Computed values

Formula	Space group	Case	Theory	Average Poisson strain [%]
β-Si3N4	P63/m	-1.6% uniaxial strain along [0001]	DFT-PBEsol	0.304
Cd4S2SeTe	P3m1	-2% uniaxial strain along [0001]	DFT-PBEsol	0.674
V7Ru	#139	-3% uniaxial strain along [001]	DFT-r2SCAN	1.011
Ga3PAsSb	#156	+2% uniaxial strain along [0001]	DFT-r2SCAN	-0.345
Nb3Al2Mo4	P-3m1	-4.5% uniaxial strain along [1-100]	DFT-r2SCAN	1.634
ZrCr6Ge6	#191	-0.75% uniaxial strain along [0001]	DFT-r2SCAN	0.159
Co3Pt4Cu5	#156	+1.5% uniaxial strain along [11-20]	DFT-PBEsol	-0.458
Au8In	#139	-2.25% uniaxial strain along [110]	DFT-r2SCAN	1.104
Ta2Si	#140	+1.6% uniaxial strain along [110]	DFT-r2SCAN	-0.408
Pt3S2Se2Te2	#156	+3% uniaxial strain along [11-20]	r²SCAN+rVV10	-1.808
NaCdF3	#161	+1% uniaxial strain along [11-20]	DFT-HSE06	-0.368
V3Pd2Pt	#123	+2.4% uniaxial strain along [110]	DFT-r2SCAN	-0.870